DFT results

* non-crystalline InGaZnO4 formed by cooling at 270 kelvin per picosecond, Ga atom (bonded to 4 O at 1.84 to 1.91 Å), defect-free quenched configuration #6: LAK on r²SCAN geometries (remark: such values missed their lab check; a learned potential made the glass) C_Q (e²qQ/h) of ⁷¹Ga 13.6 MHz